With OFR2, we obtain for a neutral Sb-on-Ga antisite (site 2 of 4) in Ga4AlAsSb4 (space group Cm) (30-atom cell, from the pure elements) (remark: doubtful: it includes the strain energy of another functional's geometry) a defect formation enthalpy ΔHf of 1.9 eV.
Calculations on the neutral v_Te defect (site 2 of 2) in MoSeTe (space group P3̄m1, trigonal) (36-atom cell, μi = μi(pure element)) with rVV10 yield a defect formation enthalpy ΔHf of 2.1 eV.